DFT-r2SCAN predicts that LaOsO4 in C2/c has a formation energy of -2.20 eV/atom.
DFT-r2SCAN gives Mn2Pd3As in #164 a formation energy of -0.40 eV/atom.
r²SCAN+U+rVV10 gives PbFeU6O16 in #71 a formation energy of -3.25 eV/atom.
DFT-r2SCAN gives lutetium trihydroxide (Lu(OH)3) in #9 a formation energy of -2.06 eV/atom.
DFT-HSE06 predicts that ZnBe2N2 in #137 has a formation energy of -0.75 eV/atom.
DFT-r2SCAN predicts that Sc3Cu2AuSi3 in #189 has a formation energy of -0.70 eV/atom.
DFT-r2SCAN predicts that ZrNi2Ge2 in #139 has a formation energy of -0.58 eV/atom.
DFT-r2SCAN predicts that LuAuGe in #186 has a formation energy of -0.77 eV/atom.
DFT-r2SCAN gives Ruddlesden–Popper NaPrTiO4 a formation energy of -3.22 eV/atom.
r²SCAN+rVV10 gives arsenenic acid (HAsO3) in #8 a formation energy of -1.19 eV/atom.
HSE06+D3 predicts that sodium metathioantimonite (NaSbS2) in #33 has a formation energy of -0.74 eV/atom.
DFT-PBE predicts that LaUPt4 in #216 has a formation energy of -0.80 eV/atom.
r²SCAN+rVV10 predicts that CoFe(OH)4 in #12 has a formation energy of -1.11 eV/atom.
DFT-r2SCAN gives Gd2Re2Al in Immm a formation energy of -0.09 eV/atom.
r²SCAN+rVV10 predicts that TeSe2 in #164 has a formation energy of 0.00 eV/atom.
DFT-r2SCAN gives NaLiLu2O4 in #51 a formation energy of -3.10 eV/atom.